DFT (r2SCAN) gives a neutral missing Zn atom (v_Zn) (site 3 of 3) in magnesium cadmium zinc oxide Mg₃CdZn₃O₇ (space group R3m, No. 160) (42-atom cell) an average outward displacement of the defect's nearest neighbors of 0.241 Å and a largest atomic shift in the host crystal of 0.264 Å.
DFT (r2SCAN) predicts that a neutral W-on-Si antisite (W_Si) (site 4 of 5) in MoW₄Ge₅Si₅ (space group Cm, No. 8) (30-atom cell) has an average outward displacement of the defect's nearest neighbors of 0.018 Å and a largest atomic shift in the host crystal of 0.059 Å.